Calculated properties

When the Sc(OH)2(H2O)-OSi(OH)3 cluster (model of a silicate of Sc) at the second transition state of aqueous Sc-O cleavage by HF (3 further explicit waters, etchant at 1 mol/L, a path on which the metal first binds the new group; at this point: Sc-O breaks) is calculated with ωB97M-V/SMD//B3LYP-D4, the Wiberg bond order (WBO) of the scandium–oxygen bond to the leaving group is 0.10, the IAO charge on the central Sc atom is 1.43 e and the IAO partial charge of the leaving oxygen atom is -1.05 e.